With LDA, we obtain for a Si(Ga) center in Zr-Cu-Ga compound ZrCu₂Ga (Fm-3m, No. 225) (sublattice concentration 1/8) (remark: doubtful: it includes the strain energy of another functional's geometry) a substitution energy of 0.36 eV.

Calculations on a Sn(P) center (site 1 of 5) in ordered In₀.₃₇₅Ga₀.₆₂₅P (Amm2, No. 38) (sublattice concentration 1/16) with MACE-MPA-0+D3(BJ) (machine-learned potential) yield a substitution energy of 1.31 eV.

Calculations on an I(S) center (site 1 of 3) in ordered GaTe₀.₂₅S₀.₇₅ (Cm, No. 8) (sublattice concentration 1/12) with r2SCAN+D3(BJ) yield a substitution energy of 2.08 eV.

With optPBE-vdW, we obtain for a Si(Ge) center (4-fold site) in CeIrGe₃ (cerium iridium germanide) (I4mm, No. 107) (sublattice concentration 1/15) (remark: doubtful: it includes the strain energy of another functional's geometry) a substitution energy of -0.21 eV.

With LDA, we obtain for a Cd(Ag) center in Zr-Ag compound Zr₃Ag (Pm-3n, No. 223) (sublattice concentration 1/8) (remark: doubtful: it includes the strain energy of another functional's geometry) a substitution energy of -0.22 eV.

Calculations on a Pt(Li) center (site 1 of 3) in Li₇TaO₆ (lithium tantalum oxide) (R3, No. 146) (sublattice concentration 1/28) with mBEEF (remark: doubtful: it includes the strain energy of another functional's geometry) yield a substitution energy of 7.08 eV.

Calculations on a N(C) center (next to 6 Hf) in Hf₂Ta₄C₅ (hafnium tantalum carbide) (C2/m, No. 12) (sublattice concentration 1/15) with PBEsol yield a substitution energy of -1.76 eV.

Calculations on a Co(Cr) center in Sc₂CrC₂ (scandium chromium carbide) (C2/m, No. 12) (sublattice concentration 1/6) with LDA (remark: doubtful: it includes the strain energy of another functional's geometry) yield a substitution energy of -0.08 eV.

With optB86b-vdW, we obtain for Bi substituting for Se (next to 3 Cd and 1 Zn) in Cd3Zn5S5Se3 (Pm) (1 in 6) (remark: doubtful: it includes the strain energy of another functional's geometry) a substitution energy of 2.51 eV.

Calculations on vanadium substituting for Sn in stannite copper cadmium tin sulfide (I-42m, No. 121) (sublattice concentration 1/4) with PBEsol yield a substitution energy of -0.69 eV.

Calculations on a W(Pd) center in Pd-Al compound PdAl₂ (Fm-3m, No. 225) (sublattice concentration 1/16) with PBEsol (remark: doubtful) yield a substitution energy of 4.00 eV.

Calculations on a Bi(Ti) center in B11 TiAu (sublattice concentration 1/16) with PBEsol yield a substitution energy of 1.72 eV.